Computed values

We ran r²SCAN on stannite Cu₂ZnSiTe₄ and found that its a-axis lattice thermal conductivity at 300 K (r2SCAN, phonon BTE) is 9.28 W/(m K), its lattice contribution to the thermal conductivity along b at 300 K (Boltzmann transport, r2SCAN meta-GGA) is 9.28 W/(m K), its κ_L,c(300 K) from DFT (r2SCAN) + phonon BTE is 7.31 W/(m K), its phonon mean free path at 50% cumulative lattice thermal conductivity at 300 K (BTE, r2SCAN) is 145.5 nm, its isotropic average of the lattice thermal conductivity tensor at 300 K without isotopic disorder (phonon Boltzmann equation, r2SCAN meta-GGA) is 8.85 W/(m K) and its τ_4ph⁻¹/τ_tot⁻¹ for heat-carrying modes (r2SCAN-BTE, T = 300 K) is 15.2 %.
When cotunnite-type CaF₂ is calculated with r²SCAN, the a-axis lattice thermal conductivity at 300 K (r2SCAN, phonon BTE) is 2.86 W/(m K), the lattice contribution to the thermal conductivity along b at 300 K (Boltzmann transport, r2SCAN meta-GGA) is 2.92 W/(m K), the κ_L,c(300 K) from DFT (r2SCAN) + phonon BTE is 2.72 W/(m K), the phonon mean free path at 50% cumulative lattice thermal conductivity at 300 K (BTE, r2SCAN) is 4.0 nm, the isotropic average of the lattice thermal conductivity tensor at 300 K without isotopic disorder (phonon Boltzmann equation, r2SCAN meta-GGA) is 2.84 W/(m K) and the τ_4ph⁻¹/τ_tot⁻¹ for heat-carrying modes (r2SCAN-BTE, T = 300 K) is 15.7 %. When CaF2 (Fm-3m) is measured, the thermal conductivity is 9.5 W/(m K) (298 K). When CaF2 (cubic, Fm-3m) is measured, the thermal conductivity is 9.71 W/(m K) (single crystal, 309 K).